Calculations on an N vacancy (charge 0; spin moment 1 μB; 3.7 Å into the amorphous Si3N4 from the interface at the N face (000-1) of Al0.25Ga0.75N; nearest its centre are Si at 1.1 Å, Si at 2.2 Å and Si at 2.3 Å) in a stack of Si3N4/Al0.25Ga0.75N (polar faces) with PBEsol on HSE06 geometries (remark: atoms' shifts narrowly missed their lab check; one small model of the interface; the carrier is trapped on other atoms nearby) yield an initial-state N 1s binding-energy shift caused by the defect (one atom 3.4 Å from the defect's centre) of -0.50 eV, an initial-state N 1s binding-energy shift caused by the defect (one atom 3.5 Å from the defect's centre, the lower in value of 2 sorts there) of -0.46 eV, an initial-state N 1s binding-energy shift caused by the defect (one atom 3.5 Å from the defect's centre, the higher in value of 2 sorts there) of -0.22 eV and an initial-state Si 2p binding-energy shift caused by the defect (one atom 3.6 Å from the defect's centre) of -0.21 eV. With PBEsol on HSE06 geometries, we obtain for an N dangling bond (backed by two Si and one Ga) (charge 0; spin moment 1 μB; 1.2 Å into the amorphous Si3N4 from the interface at the Ga face (0001) of GaN; nearest its centre are N at 0.0 Å, Si at 1.7 Å and Si at 1.8 Å) in a stack of Si3N4/GaN (polar faces) (remark: atoms' shifts narrowly missed their lab check; one small model of the interface; the carrier is trapped on other atoms nearby) an initial-state N 1s binding-energy shift caused by the defect (one atom 0.0 Å from the defect's centre) of -1.14 eV, an initial-state Si 2p binding-energy shift caused by the defect (one atom 1.7 Å from the defect's centre) of -0.23 eV, an initial-state Si 2p binding-energy shift caused by the defect (one atom 1.8 Å from the defect's centre) of -0.40 eV, an initial-state Ga 2p binding-energy shift caused by the defect (one atom 2.0 Å from the defect's centre) of -0.28 eV, an initial-state N 1s binding-energy shift caused by the defect (one atom 2.6 Å from the defect's centre) of 0.78 eV and an initial-state N 1s binding-energy shift caused by the defect (one atom 2.8 Å from the defect's centre, the lower in value of 2 sorts there) of -0.12 eV.